Simulation summary

- ZnAlSbTe [#156], (11-20) surface plane: r²SCAN ionization potential 5.05 eV
- Y2HfN3 [#164]: the Boltzmann equation for a metal (r2SCAN, scaled by Ziman's formula, with PBEsol's spin-orbit correction) ρ_ph(77 K) from Ziman's resistivity formula 1.13 μΩ·cm